Calculated properties

Cs2CdHgCl6 (Fm-3m); PET-OMat-S (machine-learned potential) (remark: doubtful: the cell and its end members may not have kept one structure); ΔH_mix relative to CsCdCl3 (Pm-3m) and CsHgCl3 (Pm-3m) 4.635 meV per atom